Computed values

NbWS2Te2 (P3m1) by PBE+D3(BJ) → lowest q = 0 optical phonon frequency ν_opt (minus sign if imaginary) 26.08 cm^-1
Li3Ag (Fm-3m), (001) biaxial strain, ε = +1.6% by r²SCAN → lowest q = 0 optical phonon frequency ν_opt (minus sign if imaginary) 170.0 cm^-1
Fe2CoPd3Ni2 (Amm2) by EAM (force field) → lowest q = 0 optical phonon frequency ν_opt (minus sign if imaginary) 82.51 cm^-1
alpha-AlH3, uniaxial strain ∥ [0001]: -1% by PET-OMAD-S (machine-learned potential) → lowest q = 0 optical phonon frequency ν_opt (minus sign if imaginary) 282.1 cm^-1
VWO5 (Pmn21) by MACE-MPA-0 (machine-learned potential) → lowest q = 0 optical phonon frequency ν_opt (minus sign if imaginary) 34.74 cm^-1
Cd3AsBi (Cmme) by PET-MAD-S 1.6 (machine-learned potential) → lowest q = 0 optical phonon frequency ν_opt (minus sign if imaginary) -51.73 cm^-1
ZnPb (Pmma) by BLYP → lowest q = 0 optical phonon frequency ν_opt (minus sign if imaginary) 24.97 cm^-1
NbFeSb (F-43m), +6.75% shear strain between [001] and [110] by GGA-PBEsol → lowest q = 0 optical phonon frequency ν_opt (minus sign if imaginary) 206.8 cm^-1
MgZnSi2O6 (Cm) by rigid-ion Morse (force field) → lowest q = 0 optical phonon frequency ν_opt (minus sign if imaginary) 143.2 cm^-1
Sn3SiS4Se4 (P-3m1) by PET-OMAD-S+D3(BJ) (machine-learned potential) → lowest q = 0 optical phonon frequency ν_opt (minus sign if imaginary) 23.88 cm^-1
Ba2ZrTiO6 (Amm2), (100) biaxial strain, ε = -1% by PET-MAD-S 1.6+D3(BJ) (machine-learned potential) → lowest q = 0 optical phonon frequency ν_opt (minus sign if imaginary) 96.59 cm^-1
Cd3Al (P4/mmm) by LDA → lowest q = 0 optical phonon frequency ν_opt (minus sign if imaginary) 30.40 cm^-1
wurtzite CdTe (P63mc) by LDA → lowest q = 0 optical phonon frequency ν_opt (minus sign if imaginary) 27.61 cm^-1
WMoSe3Te (P3m1), -0.75% uniaxial strain along [1-100] by PBE+D3(BJ) → lowest q = 0 optical phonon frequency ν_opt (minus sign if imaginary) 29.42 cm^-1
SnSi3Ge4 (P-43m) by PET-OMat-S (machine-learned potential) → lowest q = 0 optical phonon frequency ν_opt (minus sign if imaginary) 70.11 cm^-1
CoTiAl2 (R3m) by PET-OMat-S (machine-learned potential) → lowest q = 0 optical phonon frequency ν_opt (minus sign if imaginary) 69.99 cm^-1